Simulation summary

- FeGa2Al6 (P-62m): WC calculated band gap 0.00 eV
- Cs2NaFeBr6 (cesium sodium iron bromide) (Fm-3m, #225): GGA-PBEsol (remark: not the ground state) formation energy -1.35 eV per atom